{"formula": "gas-phase abstraction Pt(MeCp)(CH3)3 + CH3 → Pt(cyclo[C(CH2)CHCHCHCH])(CH3)3 + CH4", "xc": "PW6B95-D3(BJ)//ωB97X-D3(BJ)", "remark": "the same calculation in ωB97M-V missed its lab check on transition metals' reaction enthalpies", "ΔH_rxn at 298 K [kJ/mol]": -62.1}
{"formula": "protonolysis reaction HfCl4(g) + H2O2(g) → Hf(OOH)Cl3(g) + HCl(g)", "xc": "PW6B95-D3(BJ)//ωB97X-D3(BJ)", "remark": "the same calculation in ωB97M-V missed its lab check on transition metals' reaction enthalpies", "ΔH_rxn at 298 K [kJ/mol]": 3.7}
{"formula": "gas-phase reaction Co(CH2CHCH2)(CO)3 → Co(CH2CHCH2)(CO)2 + CO", "xc": "ωB97M(2)//PBE0-D3(BJ)", "remark": "the same calculation in ωB97M-V missed its lab check", "enthalpy of reaction at 298 K [kJ/mol]": 156.4}
{"formula": "the gas-phase reaction Al(N(CH3)2)(CH3)2 → Al(CH3N)(CH3)2 + CH3", "xc": "r2SCAN-D4//PBE0-D3(BJ)", "remark": "not checked against measurements", "enthalpy of reaction at 298 K [kJ/mol]": 326.6}
{"formula": "gas-phase reaction AsH2(OtBu) → AsH + tBuOH", "xc": "CCSD(T)//PBE0-D3(BJ)", "remark": "not checked against measurements", "enthalpy of reaction at 298 K [kJ/mol]": 120.0}
{"formula": "gas-phase reaction Nb(OEt)5 + SiH4 → NbH(OEt)4 + SiH3(OEt)", "xc": "ωB97M-V//PBE0-D3(BJ)", "remark": "not checked against measurements", "enthalpy of reaction at 298 K [kJ/mol]": 37.4, "G(products) − G(reactants) at 298 K and 1 bar [kJ/mol]": 26, "G(products) − G(reactants) at 500 K and 1 bar [kJ/mol]": 17, "G(products) − G(reactants) at 700 K and 1 bar [kJ/mol]": 8}
{"formula": "abstraction reaction IrH(CO)4 + OH → Ir(CO)4 + H2O in the gas phase", "xc": "PBE0-D3(BJ)//ωB97X-D3(BJ)", "remark": "the same calculation in ωB97M-V missed its lab check on transition metals' reaction enthalpies; strong spin-orbit coupling is left out", "ΔH_rxn at 298 K [kJ/mol]": -186.8}
{"formula": "gas-phase reaction AlH(CH3)2 → AlH(CH3) + CH3", "xc": "CCSD(T)//PBE0-D3(BJ)", "remark": "not checked against measurements", "enthalpy of reaction at 298 K [kJ/mol]": 343.6}
{"formula": "the gas-phase reaction Zn(NEt2)2 → Zn(NHEt)(NEt2) + C2H4", "xc": "PBE0-D3(BJ)", "remark": "not checked against measurements", "enthalpy of reaction at 298 K [kJ/mol]": 97.0, "entropy change of the reaction at 298 K and 1 bar [J/(mol K)]": 179}
{"formula": "gas-phase reaction Nb(NEt2)5 + NH3 → Nb(NH2)(NEt2)4 + HNEt2", "xc": "r2SCAN-D4//PBE0-D3(BJ)", "remark": "not checked against measurements", "enthalpy of reaction at 298 K [kJ/mol]": -19.2}
{"formula": "the gas-phase reaction AlMeCl2 + NH3 → AlMeCl(NH2) + HCl", "xc": "PBE0-D3(BJ)", "remark": "not checked against measurements", "enthalpy of reaction at 298 K [kJ/mol]": 63.5, "entropy change of the reaction at 298 K and 1 bar [J/(mol K)]": 0}
{"formula": "gas-phase reaction Si(CH3)2(N(CH3)2)2 + Si(O)(OSiH3)3 → Si(CH2)(CH3)(N(CH3)2)2 + Si(OH)(OSiH3)3", "case": "second reactant: a molecular model of a non-bridging oxygen, which is an Si-O radical; surface modeled: silica", "xc": "r2SCAN-D4//ωB97X-D3(BJ)", "remark": "not checked against measurements", "ΔH_rxn at 298 K [kJ/mol]": -89.0}
{"formula": "the gas-phase reaction SiH3N(C(CH3)(NCH3))(CH3) → SiH3N(C(CH3)(N))(CH3) + CH3", "xc": "RPBE//PBE0-D3(BJ)", "remark": "not checked against measurements", "enthalpy of reaction at 298 K [kJ/mol]": 291.8}
{"formula": "the gas-phase reaction Hf(MeCp)2(CH3)2 + cyclo[OSiH2OSiH2] → Hf(OSiH2OSiH2CH3)(MeCp)2(CH3)", "case": "second reactant: a molecular model of a siloxane ring of two Si; surface modeled: silica", "xc": "PBE0-D3(BJ)//ωB97X-D3(BJ)", "remark": "not checked against measurements", "ΔH_rxn at 298 K [kJ/mol]": -226.4}
{"formula": "gas-phase reaction SiI3OC(CH3)(CHC(CH3)(O)) → SiI2OC(CH3)(CHC(CH3)(O)) + I", "xc": "RPBE//PBE0-D3(BJ)", "enthalpy of reaction at 298 K [kJ/mol]": 111.0}
{"formula": "gas-phase reaction Zn(OMe)2 + HF → ZnF(OMe) + MeOH", "xc": "ωB97M(2)//PBE0-D3(BJ)", "remark": "not checked against measurements", "enthalpy of reaction at 298 K [kJ/mol]": -34.5}